DFT results

Formula, System, Method, Remark, Result
non-crystalline InGaZnO₄, "O atom (bonded to 2 In, 1 Ga and 1 Zn; 2.67 Å from the defect) at interstitial H (charge -1; as H on metal; nearest metals Zn at 1.6 Å, In at 1.9 Å, Zn at 2.6 Å, Ga at 3.0 Å and In at 3.3 Å)", LAK on r2SCAN geometries, such values missed their lab check; a learned potential made the glass; usually not the lowest form at this charge, quadrupole coupling C_Q of ¹⁷O -2.36 MHz
a-In–Ga–Zn–O with cation ratio In:Ga:Zn = 1:1:4, "Zn atom (bonded to 4 O; 3.23 Å from the defect) at an O vacancy holding one H (charge -1; as H on metal; the missing O was bonded to 1 Ga and 2 Zn; nearest metals Ga at 1.9 Å, Zn at 2.0 Å, Zn at 2.5 Å, Zn at 3.5 Å and Zn at 3.6 Å)", r2SCAN, "not checked against measurements; a learned potential made the glass; metals trap two of the electrons, and in HSE06 such forms are almost never as stable as charge +1; includes a lasting rearrangement of the glass; without the cell's charged background, about 0.2 eV higher per unit of positive charge; with the core hole its sign may differ", initial-state Zn 1s binding-energy shift (relative to its element's mean in the defect-free film) -0.02 eV; initial-state Zn 1s binding-energy shift (relative to the same atom without the defect) 0.13 eV